DFT results

Ti3VSiC2 (Cmcm) / HSE06 / calculated Eg: 0.00 eV
MoO₁₂W₃ (Pmm2), at 12 GPa / rev-vdW-DF2 / calculated Eg: 0.35 eV
BCdCl₂O₃TlZn (R3), at 0.5 GPa / r²SCAN / calculated Eg: 3.58 eV
CuMo₈ (I4/mmm), ε_[110] = +1.5%, uniaxial / HSE06 / calculated Eg: 0.00 eV
O₆Pd₂SeTe (Cm), ε_[010] = -1%, uniaxial / HSE06 / calculated Eg: 2.54 eV
AsIrZr (P4̄3m) / PBEsol / calculated Eg: 0.00 eV
thortveitite-type In₂O₇Si₂ / PBEsol / calculated Eg: 2.86 eV
AsCd₃Cl₃ (Pm) / HSE06 / calculated Eg: 1.56 eV
Ag₂Co₄MoTi (P4̄m2) / TM / calculated Eg: 0.00 eV
Be₂Cd₅Se₂Te₅ (R3m) / HSE06 / calculated Eg: 1.42 eV
BaCrF₆ (Fm3̄m), magnetic configuration: parallel / HSE06 (remark: doubtful: the run may have ended in a false, metastable or unconverged electronic or spin state) / calculated Eg: 0.00 eV
H₃Nb₂Se₆Ta (Cm), Cm ordering, 33% unlike pairs / LDA / calculated Eg: 1.36 eV